First-principles data

Co4 In1 Sc5 [#123] by r²SCAN -> magnetic moment 0.16 μB per atom
Au5 Mo1 [#10], +0.8% biaxial strain in the (001) plane by HISS -> magnetic moment 0.00 μB per atom
Cu1 Fe1 Se3 [#148] by r²SCAN -> magnetic moment 0.00 μB per atom
Au2 Co1 Nb1 [#123] by PBEsol+SOC -> magnetic moment 0.42 μB per atom
Hf2MoCo6Al3 [P4/mmm], +3.6% biaxial strain in the (001) plane by BEEF-vdW -> magnetic moment 0.34 μB per atom
LaFeCo [Imma], on the lattice of ScFeCo by GGA-PBEsol -> magnetic moment 0.53 μB per atom
TaCoNiTi [F-43m] by v2-sregTM -> magnetic moment 0.15 μB per atom
Co1 Ni2 Si2 [#139], on the lattice of WNi2Si2 by PBEsol+SOC -> magnetic moment 0.18 μB per atom
FeCoPt [P63/mmc], at 6 GPa by r²SCAN -> magnetic moment 1.71 μB per atom
S2 Se4 V2 W1 [#156], +4.5% shear strain between [11-20] and [1-100] by GGA-PBEsol -> magnetic moment 0.18 μB per atom
PuTe [Pm-3m] by r²SCAN -> magnetic moment 3.00 μB per atom
Pt4Mn3Fe [I4/mmm], on the lattice of Ni4Mn3Fe by GGA-PBEsol -> magnetic moment 1.18 μB per atom
Gd1 H1 S1 [#129], at 4 GPa by WC -> magnetic moment 2.34 μB per atom
Co4 Fe8 Ga1 Ge3 [#215] by GGA-PBEsol -> magnetic moment 1.21 μB per atom
C2 Cu1 N2 Se2 [#12], at 2 GPa by optB88-vdW (remark: doubtful) -> magnetic moment 0.00 μB per atom
Fe1 O6 Ru1 Sr1 [#162] by r²SCAN (remark: not the ground state; doubtful) -> magnetic moment 0.32 μB per atom
Ni7 W1 [#225] by PBEsol+SOC -> magnetic moment 0.07 μB per atom
C1 Co1 Fe2 Lu1 [#123] by HLE17 -> magnetic moment 1.13 μB per atom
Au1 C1 Ni3 [#221] by HSE -> magnetic moment 0.20 μB per atom
face-centered cubic Ni, -1.5% uniaxial strain along [111] by BLYP -> magnetic moment 0.58 μB per atom; vs measured: unstrained Ni (Fm-3m): saturation moment per atom 0.62 μB (0 K)
Fe3 Ta2 Zr1 [#123], spins alternating (100) planes by r²SCAN -> magnetic moment 0.00 μB per atom
Mn1 Ni5 Pd2 [#139] by BEEF-vdW -> magnetic moment 0.83 μB per atom
Ni5Cu [P4/mmm] by PBEsol+SOC -> magnetic moment 0.45 μB per atom
BiVSe4 [C2/m], on the lattice of BiTaSe4 by HSE06+D3(BJ) -> magnetic moment 0.07 μB per atom
HfCo2Ga [P42/mmc] by PBEsol+SOC -> magnetic moment 0.18 μB per atom; vs measured: HfCo2Ga (Fm-3m): saturation moment per atom 0.135 μB (at 4.2 or 5 K)
CrAu2Ni [I-4m2], -2.4% uniaxial strain along [110] by GGA-PBEsol -> magnetic moment 0.00 μB per atom
Cr4 Ni3 Pd2 Pt1 [#99] by BLYP (remark: not the ground state; doubtful) -> magnetic moment 0.19 μB per atom
Fe5 Ni1 Pt4 [#123] by HSE12s -> magnetic moment 1.90 μB per atom
Au2 Cr1 Pd9 [#139] by r²SCAN (remark: doubtful) -> magnetic moment 0.30 μB per atom
In1 Mn1 [#123] by GGA-PBEsol -> magnetic moment 1.38 μB per atom
Ba1 Ir1 K2 O4 [#119], -1% biaxial strain in the (001) plane by AK13 -> magnetic moment 0.00 μB per atom
CsUF6 [R-3] by LDA -> magnetic moment 0.12 μB per atom